First-principles data

rhombohedral LiVSe$_{2}$ [R3m], -0.75% equibiaxial strain in (0001) / DFT (r2SCAN) / average electron effective mass 1.09 m₀
orthorhombic Y$_{7}$Ni$_{2}$TeSe [Imm2], -0.5% uniaxial strain parallel to [001] / hybrid DFT (HSE06) / E$_{strain}$ 0.122 meV atom⁻¹ / σ$_{uniaxial}$ (tensile > 0) -0.347 GPa
tetragonal Cd$_{2}$InVAs$_{4}$ [I$\bar{4}$] / HSE03 / V/N 26.4 A^3/atom
hexagonal WAl$_{2}$ [P6$_{4}$22] / DFT (PBEsol) / V/N 15.1 A^3/atom
orthorhombic TaCu$_{3}$ [Pmmn] / DFT (PBEsol) / incompressibility 193 GPa
Nb2VNi [Ama2], -0.8% uniaxial strain along [010] / DFT (r2SCAN) / maximum distance from V to its first-shell neighbors 3.039 Å / strain averaged over the two transverse directions 0.261 %
triclinic C$_{16}$H$_{12}$N$_{8}$Te$_{2}$ [P$\bar{1}$] / r²SCAN+D3(BJ)-ATM (remark: doubtful) / direction-averaged hole mass m$_{h}$ (harmonic mean) 4.093 m₀
Ba3IrO6 [C2/m] / mBEEF / net magnetic moment μ 0.30 Bohr magnetons per atom
monoclinic MgAl [C2/m] / TPSS / mean density of states in a window of roughly ±0.2 eV centred on E$_{F}$ 0.405 states/eV per atom
Sb2STe2 [Cm], at 3 GPa / r²SCAN+D3(BJ) / cell parameter a 14.65 Å / length of lattice vector b 4.056 Å / c-axis lattice parameter 9.216 Å / crystallographic density D$_{x}$ 6.457 g/cm^3 / average nearest-neighbor distance 2.713 Å / shortest Te nearest-neighbour distance 2.801 Å
monoclinic TaW$_{2}$Ti$_{4}$Mo$_{2}$ [C2/m] / DFT (PBEsol) / formation energy per atom -0.06 eV per atom
trigonal Pb$_{5}$HgS$_{3}$Te$_{3}$ [P3m1] / evGW0@r²SCAN / calculated band gap 1.01 eV